the aqueous cleavage of the Si-N bond of SiF3-NHSiH3 (a cluster model of silicon nitride) by F⁻, 3 further explicit waters, etchant at 1 mol/L, associative path; DLPNO-CCSD(T)/CBS//B3LYP-D4 plus ωB97M-V/SMD solvation (remark: this method missed its lab check; ωB97M-V's Si-N barriers are far below those from measured etch rates); Gibbs energy barrier at 25 °C (largest rise from the reactants or any minimum reached first) 58.1 kJ/mol; log10 of the Eyring rate per bond in s⁻¹ (25 °C, 1 mol/L of etchant) 2.6
Si–O bond-breaking reaction with two HF in aqueous etching of SiO2, modeled by the Si(OSiH3)F2-OSiH3 cluster, associative mechanism, 3 additional explicit waters, preformed etchant complex at 1 mol/L; r2SCAN-D4/SMD//B3LYP-D4 (remark: this method missed its lab check); Gibbs energy barrier at 25 °C (largest rise from the reactants or any minimum reached first) 48.3 kJ/mol; log10 of the Eyring rate per bond in s⁻¹ (25 °C, 1 mol/L of preassociated etchant) 4.3
breaking of the germanium-germanium bond in GeH2(GeH3)-GeH3 (a molecular model of germanium) by the HF2⁻ ion in water, adduct-free direct pathway, 1 M etchant, 3 added explicit waters; DLPNO-CCSD(T)/CBS//B3LYP-D4 plus ωB97M-V/SMD solvation (remark: this method missed its lab check; a lower path may exist; ωB97M-V's barriers for Ge and SiGe are far above those from measured etch rates); Gibbs energy barrier at 25 °C (largest rise from the reactants or any minimum reached first) 157.8 kJ/mol; log10 of the Eyring rate per bond in s⁻¹ (25 °C, 1 mol/L of etchant) -14.8
the aqueous cleavage of the Si-O bond of Si(OH)3-OPO(OH)2 (a cluster model of phosphosilicate glass) by HF, 3 further explicit waters, etchant at 1 mol/L, associative path; LC-ωPBE-D3(BJ)/SMD//B3LYP-D4 (remark: this method missed its lab check); Gibbs energy barrier at 25 °C (largest rise from the reactants or any minimum reached first) 38.7 kJ/mol; log10 of the Eyring rate per bond in s⁻¹ (25 °C, 1 mol/L of etchant) 6.0